Q: What does optPBE-vdW give for the point defect Se<sub>Te</sub> (6-fold site) in trigonal Sn<sub>2</sub>Sb<sub>2</sub>STe<sub>4</sub> (P-3m1) (1 of 16 replaced)?
A: The substitution energy is -0.28 eV.

Task: estimate the HSE06 result for the monoclinic ZrTiSiGe(010) surface (Pm) (12.9 Å thick film).
Answer: computed band gap 0.00 eV